Simulation summary

With HSE, we obtain for BaCd₂I₆ (P2/c) a computed smallest direct gap of 3.36 eV.